Simulation summary

## Na2Mg2AsSb (P4mm)
optPBE-vdW results
compression modulus: 31 GPa

## CaZnAl (Imma)
DFT (PBEsol) results
theoretical energy band gap: 0.00 eV